Calculations on HgMg2SeSTe (Cm, #8) with WC (remark: doubtful: it includes the strain energy of another functional's geometry) yield a formation energy referenced to the P3m1 phases of HgMg$_2$Se$_2$Te and HgMg$_2$S$_2$Te of 0.426 meV atom⁻¹.